RhPdP (Pnma) | r2SCAN | ΔEf: -0.70 eV per atom